We ran PBEsol on Zn substituting for Ni (site 1 of 5) in NbCrNi14 (P4/mmm) (1 in 28) and found that its density of states N(E) averaged over approximately E_F ± 0.4 eV is 1.379 states/eV per atom, its degree of spin polarisation around E_F is -9.43 % and its largest single-site spin moment (m_max) is 1.021 μ_B.

When a neutral gallium vacancy (next to 4 Au and 6 Cu) in Ga4Cu7Au3 (P-1) (28-atom supercell, elemental reference states) is calculated with HSE06 (remark: doubtful: it includes the strain energy of another functional's geometry), the ΔE_f is 1.02 eV.

When AlVF5 (Immm) is calculated with HSEsol, the largest single-site spin moment (m_max) is 2.416 μ_B.

We ran r2SCAN on GeCr2VSeS5 (P1) (remark: doubtful: it includes the strain energy of another functional's geometry) and found that its alloy formation enthalpy from the R3 parent compounds GeCr2VSe6 and GeCr2VS6 is 9.718 meV per atom.

When Tl2YNaCl6 (R-3) is calculated with PBEsol, the volume per atom is 28.9 Å³ per atom.

We ran LDA on a (10-10)-oriented surface of Pt2Sc3 (P-3m1) (7.9 Å thick film) and found that its E_vac − E_F is 4.04 eV.

When a neutral indium-on-arsenic antisite in AlInAsSb (Pmmn) (32-atom simulation cell) is calculated with HSE12s, the density of states N(E) averaged over approximately E_F ± 0.4 eV is 0.326 states/eV per atom.

We ran PET-OMAD-S (machine-learned potential) on a neutral aluminum-on-indium antisite in AlIn2Hf9 (P4/mmm) (24-atom supercell, elemental reference states) and found that its ΔE_f is -0.23 eV.

We ran MACE-MPA-0 (machine-learned potential) on Sr3Ba3Ge2O2 (R-3m) and found that its elastic stiffness c44 is 30.31 GPa, its ω_max(Γ) of the simulation cell is 304.8 cm^-1, its Poisson's ratio (Voigt–Reuss–Hill average) is 0.227, its longitudinal wave speed c_L in a polycrystal is 4.133 km s⁻¹, its transverse elastic wave velocity in the polycrystal is 2.456 km s⁻¹ and its Debye temperature (elastic) is 264.8 K.

When a (010)-oriented surface of ordered Ga2Se1.5Te1.5 (Cm) (4.0 Å thick film) is calculated with r²SCAN+rVV10, the computed direct gap E_g,dir is 1.886 eV.

We ran HSE06 on a (101)-oriented surface of Pd2Ge (I4/mmm) (13.3 Å thick film) and found that its density of states N(E) averaged over approximately E_F ± 0.2 eV is 0.225 states/eV per atom.

When Y substituting for Mg in geikielite (MgTiO3) (R-3) (1 in 8) is calculated with HSE06, the ΔE_sub is -0.85 eV.

We ran HSE06 on AuSn4Sb (C2/c) and found that its computed energy gap is 0.00 eV.

When a zinc substitutional on cobalt in Al2CoFe (P4/mmm) (sublattice concentration 1/8) is calculated with PBEsol+DMFT, the largest long-lived d-shell local moment in the paramagnetic state is 0.429 μ_B and the max. d-shell μ_inst is 1.685 μ_B.

When a phosphorus substitutional on oxygen (next to 3 Ga and 1 Ni) in inverse spinel Ga2NiO4 (Imma) (sublattice concentration 1/16) is calculated with r2SCAN (remark: not the ground state), the lattice constant a is 5.923 Å, the unit-cell edge length b is 5.966 Å, the c-axis length is 8.359 Å, the ⟨d⟩ from the doped site to its 4 NNs is 2.209 Å and the change in cell volume per atom is 4.859 %.

We ran HSE06 on an aluminum substitutional on palladium (11-fold site) in Pd2Si (P-62m) (dopant: Al, 8.33%) and found that its density of states N(E) averaged over approximately E_F ± 0.4 eV is 0.191 states/eV per atom.